Computed values

Task: estimate the DFT-r2SCAN result for Zn4SiN4 (Pbca).
Answer: theoretical band gap 0.6 eV

Task: estimate the DFT-r2SCAN result for MnPd2Au2 (C2/m).
Answer: shear modulus 45 GPa and Young's modulus 124 GPa

Q: What does DFT-r2SCAN give for the (011) face of NaTcO(AsO4) (Pnma)?
A: The surface energy is 0.5 J/m².

Q: What does PBEsol+DMFT at 600 K with no U on the anions, paramagnetic give for RuOs2O6 (P42/mnm) (double counting: following, bands: pbesol, kelvin: 600)?
A: The paramagnet's gap by DMFT is 0.0 eV, the mass enhancement by DMFT is 1.00, the electronic heat capacity coefficient γ by DMFT, per formula unit is 9.9 mJ/(mol K²), the paramagnet's largest lasting local moment along one axis by DMFT is 0.10 μB and the largest instantaneous local moment along one axis by DMFT is 1.34 μB.